Computed values

r2SCAN run on low-density amorphous InGaZnO4 (4.75 g/cm³), O atom (bonded to 2 In and 1 Ga; 3.10 Å from the defect) at interstitial H (charge -1; as a hydroxyl; nearest metals Ga at 2.4 Å, In at 2.5 Å, Zn at 2.7 Å, In at 2.9 Å and In at 3.0 Å) (remark: not checked against measurements; a learned potential made the glass; metals trap two of the electrons, and in HSE06 such forms are almost never as stable as charge +1; without the cell's charged background, about 0.2 eV higher per unit of positive charge; with the core hole its sign may differ) finished: initial-state O 1s binding-energy shift (relative to its element's mean in the defect-free film) = -0.48 eV, initial-state O 1s binding-energy shift (relative to the same atom without the defect) = 0.00 eV
r2SCAN run on a-InGaZnO (In:Ga:Zn = 5:1:6), O atom (bonded to 3 In and 1 Ga; 2.09 Å from the defect) at interstitial H (charge -1; as a hydroxyl; nearest metals Zn at 2.5 Å, In at 2.6 Å, In at 2.6 Å, Ga at 2.7 Å and Zn at 2.9 Å) (remark: not checked against measurements; a learned potential made the glass; it may ionize in a larger cell; metals trap two of the electrons, and in HSE06 such forms are almost never as stable as charge +1; without the cell's charged background, about 0.2 eV higher per unit of positive charge; with the core hole its sign may differ) finished: initial-state O 1s binding-energy shift (relative to its element's mean in the defect-free film) = 0.14 eV, initial-state O 1s binding-energy shift (relative to the same atom without the defect) = -0.30 eV
r2SCAN run on amorphous In-Ga-Zn oxide (In:Ga:Zn = 1:3:2), O atom (neighbours Ga at 1.82 Å (which has 5 O), Zn at 1.91 Å (4 O), Zn at 2.07 Å (5 O)), defect-free, quenched sample 4 (remark: not checked against measurements; a learned potential made the glass) finished: initial-state O 1s binding-energy shift (relative to its element's mean in the defect-free film) = -0.65 eV
r2SCAN run on a-InZnO (In:Zn = 1:1), O atom (bonded to 3 In and 1 Zn; 3.08 Å from the defect) at an O vacancy (charge 0; the missing O was bonded to 1 In and 3 Zn; nearest metals In at 1.5 Å, Zn at 1.7 Å, Zn at 2.4 Å, Zn at 2.4 Å and In at 3.4 Å) (remark: not checked against measurements; a learned potential made the glass; with the core hole its sign may differ) finished: initial-state O 1s binding-energy shift (relative to its element's mean in the defect-free film) = 0.43 eV, initial-state O 1s binding-energy shift (relative to the same atom without the defect) = 0.07 eV
r2SCAN run on a-InGaZnO (In:Ga:Zn = 4:1:1), O atom (bonded to 2 Ga and 1 Zn; 2.64 Å from the defect) at an O vacancy holding one H (charge +1; as H on metal; the missing O was bonded to 2 In and 2 Ga; nearest metals Ga at 1.8 Å, Ga at 2.0 Å, In at 2.3 Å, In at 2.4 Å and Ga at 3.4 Å) (remark: not checked against measurements; a learned potential made the glass; without the cell's charged background, about 0.2 eV higher per unit of positive charge; with the core hole its sign may differ) finished: initial-state O 1s binding-energy shift (relative to its element's mean in the defect-free film) = 0.05 eV, initial-state O 1s binding-energy shift (relative to the same atom without the defect) = 0.25 eV
r2SCAN run on a-InGaZnO (In:Ga:Zn = 3:1:1), O atom (bonded to 4 In; 3.41 Å from the defect) at an O vacancy (charge +2; the missing O was bonded to 2 In, 1 Ga and 1 Zn; nearest metals Zn at 2.1 Å, In at 2.5 Å, In at 2.5 Å, Ga at 2.7 Å and In at 3.5 Å) (remark: not checked against measurements; a learned potential made the glass; includes a lasting rearrangement of the glass; without the cell's charged background, about 0.2 eV higher per unit of positive charge; with the core hole its sign may differ) finished: initial-state O 1s binding-energy shift (relative to its element's mean in the defect-free film) = 0.19 eV, initial-state O 1s binding-energy shift (relative to the same atom without the defect) = 0.34 eV
r2SCAN run on a-InGaZnO (In:Ga:Zn = 4:2:3), O atom (bonded to 1 In and 3 Zn; 3.72 Å from the defect) at interstitial H (charge +1; as a hydroxyl; nearest metals Zn at 2.3 Å, Zn at 2.4 Å, Zn at 2.4 Å, In at 2.5 Å and Ga at 3.0 Å) (remark: not checked against measurements; a learned potential made the glass; without the cell's charged background, about 0.2 eV higher per unit of positive charge; with the core hole its sign may differ) finished: initial-state O 1s binding-energy shift (relative to its element's mean in the defect-free film) = 0.47 eV, initial-state O 1s binding-energy shift (relative to the same atom without the defect) = 0.15 eV
r2SCAN run on a-InGaZnO (In:Ga:Zn = 3:1:2), O atom (neighbours In at 2.09 Å (which has 5 O), In at 2.15 Å (7 O), Zn at 2.17 Å (5 O), In at 2.18 Å (5 O)), melt-quench model no. 7, without defects (remark: not checked against measurements; a learned potential made the glass) finished: initial-state O 1s binding-energy shift (relative to its element's mean in the defect-free film) = 0.10 eV
r2SCAN run on a-InGaO (In:Ga = 1:1), O atom (bonded to 3 In and 1 Ga; 3.06 Å from the defect) at an O vacancy (charge +2; the missing O was bonded to 1 In and 3 Ga; nearest metals In at 2.0 Å, Ga at 2.3 Å, Ga at 2.5 Å, Ga at 2.6 Å and Ga at 2.9 Å) (remark: not checked against measurements; a learned potential made the glass; without the cell's charged background, about 0.2 eV higher per unit of positive charge; with the core hole its sign may differ) finished: initial-state O 1s binding-energy shift (relative to its element's mean in the defect-free film) = 0.61 eV, initial-state O 1s binding-energy shift (relative to the same atom without the defect) = -0.14 eV
r2SCAN run on a-GaZnO (Ga:Zn = 1:2), O atom (bonded to 2 Ga and 2 Zn; 3.89 Å from the defect) at interstitial H (charge +1; as a hydroxyl; nearest metals Ga at 2.4 Å, Zn at 2.4 Å, Zn at 2.4 Å, Zn at 2.7 Å and Zn at 2.9 Å) (remark: not checked against measurements; a learned potential made the glass; includes a lasting rearrangement of the glass; without the cell's charged background, about 0.2 eV higher per unit of positive charge; with the core hole its sign may differ) finished: initial-state O 1s binding-energy shift (relative to its element's mean in the defect-free film) = 1.01 eV, initial-state O 1s binding-energy shift (relative to the same atom without the defect) = 0.51 eV
r2SCAN run on a-InGaZnO (In:Ga:Zn = 1:1:4), O atom (of a hydroxyl; neighbours Zn at 1.94 Å (which has 4 O), In at 2.06 Å (3 O); H at 1.015 Å; 1.01 Å from the defect) at interstitial H (charge -1; as a hydroxyl; nearest metals Zn at 2.2 Å, Zn at 2.3 Å, In at 2.5 Å, Zn at 2.7 Å and Zn at 2.9 Å) (remark: not checked against measurements; a learned potential made the glass; metals trap two of the electrons, and in HSE06 such forms are almost never as stable as charge +1; includes a lasting rearrangement of the glass; without the cell's charged background, about 0.2 eV higher per unit of positive charge; with the core hole its sign may differ) finished: initial-state O 1s binding-energy shift (relative to its element's mean in the defect-free film) = -0.05 eV, initial-state O 1s binding-energy shift (relative to the same atom without the defect) = 0.20 eV
r2SCAN run on a-InZnO (In:Zn = 1:2), O atom (bonded to 3 In and 1 Zn; to 2 In and 1 Zn without the defect; 2.76 Å from the defect) at an O vacancy holding one H (charge +1; as H on metal; the missing O was bonded to 2 In and 2 Zn; nearest metals Zn at 2.0 Å, Zn at 2.1 Å, In at 2.1 Å, In at 2.4 Å and Zn at 3.4 Å) (remark: not checked against measurements; a learned potential made the glass; without the cell's charged background, about 0.2 eV higher per unit of positive charge; with the core hole its sign may differ) finished: initial-state O 1s binding-energy shift (relative to its element's mean in the defect-free film) = 0.37 eV, initial-state O 1s binding-energy shift (relative to the same atom without the defect) = 0.59 eV
r2SCAN run on a-InGaO (In:Ga = 3:1), O atom (bonded to 2 In and 1 Ga; 3.48 Å from the defect) at interstitial H (charge +1; as a hydroxyl; nearest metals Ga at 2.4 Å, In at 2.5 Å, Ga at 2.5 Å, In at 2.5 Å and In at 2.6 Å) (remark: not checked against measurements; a learned potential made the glass; the structure isn't a minimum in HSE06; without the cell's charged background, about 0.2 eV higher per unit of positive charge; with the core hole its sign may differ) finished: initial-state O 1s binding-energy shift (relative to its element's mean in the defect-free film) = -0.02 eV, initial-state O 1s binding-energy shift (relative to the same atom without the defect) = 0.11 eV
r2SCAN run on a-InGaZnO (In:Ga:Zn = 1:3:6), O atom (bonded to 2 Ga and 1 Zn; 3.01 Å from the defect) at an O vacancy holding two H (charge +2; as one H on metal and a hydroxyl; the missing O was bonded to 1 Ga and 3 Zn; nearest metals Ga at 1.8 Å, Zn at 2.1 Å, Zn at 2.3 Å, Zn at 2.8 Å and Zn at 3.3 Å) (remark: not checked against measurements; a learned potential made the glass; the structure isn't a minimum in HSE06; without the cell's charged background, about 0.2 eV higher per unit of positive charge; with the core hole its sign may differ) finished: initial-state O 1s binding-energy shift (relative to its element's mean in the defect-free film) = 0.39 eV, initial-state O 1s binding-energy shift (relative to the same atom without the defect) = 0.10 eV
r2SCAN run on amorphous In-Ga-Zn oxide (In:Ga:Zn = 1:2:1), O atom (bonded to 2 Ga and 1 Zn; 3.74 Å from the defect) at interstitial H (charge -1; as a hydroxyl; nearest metals Zn at 2.3 Å, Zn at 2.4 Å, Ga at 2.5 Å, In at 2.7 Å and In at 3.0 Å) (remark: not checked against measurements; a learned potential made the glass; metals trap two of the electrons, and in HSE06 such forms are almost never as stable as charge +1; without the cell's charged background, about 0.2 eV higher per unit of positive charge; with the core hole its sign may differ) finished: initial-state O 1s binding-energy shift (relative to its element's mean in the defect-free film) = 0.18 eV, initial-state O 1s binding-energy shift (relative to the same atom without the defect) = -0.05 eV
r2SCAN run on a-InZnO (In:Zn = 5:1), O atom (bonded to 3 In and 1 Zn; 3.11 Å from the defect) at an O vacancy (charge +2; the missing O was bonded to 1 In and 2 Zn; nearest metals In at 2.4 Å, Zn at 2.4 Å, Zn at 2.7 Å, In at 3.6 Å and In at 3.7 Å) (remark: not checked against measurements; a learned potential made the glass; without the cell's charged background, about 0.2 eV higher per unit of positive charge; with the core hole its sign may differ) finished: initial-state O 1s binding-energy shift (relative to its element's mean in the defect-free film) = 0.23 eV, initial-state O 1s binding-energy shift (relative to the same atom without the defect) = -0.04 eV
r2SCAN run on a-InGaZnO (In:Ga:Zn = 2:1:3), O atom (bonded to 2 In, 1 Ga and 1 Zn; 3.41 Å from the defect) at an O vacancy (charge 0; the missing O was bonded to 2 In and 2 Zn; nearest metals Zn at 1.6 Å, In at 1.7 Å, In at 2.4 Å, Zn at 2.4 Å and Zn at 3.7 Å) (remark: not checked against measurements; a learned potential made the glass; with the core hole its sign may differ) finished: initial-state O 1s binding-energy shift (relative to its element's mean in the defect-free film) = -0.17 eV, initial-state O 1s binding-energy shift (relative to the same atom without the defect) = -0.21 eV
r2SCAN run on a-InGaZnO (In:Ga:Zn = 10:1:1), O atom (bonded to 2 In and 1 Ga; 3.13 Å from the defect) at an O vacancy holding two H (charge +2; as one H on metal and a hydroxyl; the missing O was bonded to 3 In; nearest metals In at 1.8 Å, In at 2.3 Å, In at 2.3 Å, In at 3.2 Å and In at 3.6 Å) (remark: not checked against measurements; a learned potential made the glass; without the cell's charged background, about 0.2 eV higher per unit of positive charge; with the core hole its sign may differ) finished: initial-state O 1s binding-energy shift (relative to its element's mean in the defect-free film) = 0.24 eV, initial-state O 1s binding-energy shift (relative to the same atom without the defect) = 0.09 eV
r2SCAN run on amorphous In-Zn oxide (In:Zn = 1:3), O atom (bonded to 2 In and 2 Zn; 3.87 Å from the defect) at an O vacancy holding two H (charge 0; as two H on metals; the missing O was bonded to 1 In and 3 Zn; nearest metals Zn at 1.9 Å, Zn at 2.1 Å, Zn at 2.2 Å, In at 2.3 Å and Zn at 3.0 Å) (remark: not checked against measurements; a learned potential made the glass; with the core hole its sign may differ) finished: initial-state O 1s binding-energy shift (relative to its element's mean in the defect-free film) = -0.34 eV, initial-state O 1s binding-energy shift (relative to the same atom without the defect) = 0.00 eV
r2SCAN run on amorphous In-Ga-Zn oxide (In:Ga:Zn = 2:2:1), O atom (bonded to 3 In and 1 Ga; 3.38 Å from the defect) at interstitial H (charge -1; as H on metal; nearest metals Zn at 1.9 Å, In at 1.9 Å, In at 2.1 Å, In at 3.2 Å and In at 3.3 Å) (remark: not checked against measurements; a learned potential made the glass; usually not the lowest form at this charge; without the cell's charged background, about 0.2 eV higher per unit of positive charge; with the core hole its sign may differ) finished: initial-state O 1s binding-energy shift (relative to its element's mean in the defect-free film) = -0.43 eV, initial-state O 1s binding-energy shift (relative to the same atom without the defect) = -0.04 eV
r2SCAN run on amorphous In-Ga oxide (In:Ga = 1:5), O atom (bonded to 2 Ga; to 3 Ga without the defect; 2.45 Å from the defect) at interstitial H (charge -1; as H on metal; nearest metals Ga at 1.6 Å, Ga at 2.0 Å, Ga at 2.4 Å, In at 3.1 Å and Ga at 3.2 Å) (remark: not checked against measurements; a learned potential made the glass; usually not the lowest form at this charge; without the cell's charged background, about 0.2 eV higher per unit of positive charge; with the core hole its sign may differ) finished: initial-state O 1s binding-energy shift (relative to its element's mean in the defect-free film) = -0.71 eV, initial-state O 1s binding-energy shift (relative to the same atom without the defect) = -0.21 eV
r2SCAN run on amorphous Ga2O3, O atom (bonded to 3 Ga; 2.94 Å from the defect) at an O vacancy (charge 0; the missing O was bonded to 3 Ga; nearest metals Ga at 1.5 Å, Ga at 1.7 Å, Ga at 2.2 Å, Ga at 3.3 Å and Ga at 3.5 Å) (remark: not checked against measurements; a learned potential made the glass; with the core hole its sign may differ) finished: initial-state O 1s binding-energy shift (relative to its element's mean in the defect-free film) = -0.10 eV, initial-state O 1s binding-energy shift (relative to the same atom without the defect) = -0.19 eV
r2SCAN run on amorphous In-Ga-Zn oxide (In:Ga:Zn = 2:1:1), O atom (bonded to 3 In; 3.00 Å from the defect) at an O vacancy (charge +2; the missing O was bonded to 1 In and 2 Ga; nearest metals In at 2.0 Å, Ga at 2.6 Å, Ga at 2.7 Å, Zn at 3.1 Å and Zn at 3.3 Å) (remark: not checked against measurements; a learned potential made the glass; without the cell's charged background, about 0.2 eV higher per unit of positive charge; with the core hole its sign may differ) finished: initial-state O 1s binding-energy shift (relative to its element's mean in the defect-free film) = -0.03 eV, initial-state O 1s binding-energy shift (relative to the same atom without the defect) = 0.30 eV
r2SCAN run on a-InGaZnO (In:Ga:Zn = 2:1:2), O atom (bonded to 2 In and 1 Zn; 3.75 Å from the defect) at an O vacancy holding two H (charge +2; as one H on metal and a hydroxyl; the missing O was bonded to 2 In, 1 Ga and 1 Zn; nearest metals Zn at 1.9 Å, In at 2.2 Å, Ga at 2.4 Å, In at 2.6 Å and Zn at 3.2 Å) (remark: not checked against measurements; a learned potential made the glass; without the cell's charged background, about 0.2 eV higher per unit of positive charge; with the core hole its sign may differ) finished: initial-state O 1s binding-energy shift (relative to its element's mean in the defect-free film) = -0.61 eV, initial-state O 1s binding-energy shift (relative to the same atom without the defect) = 0.29 eV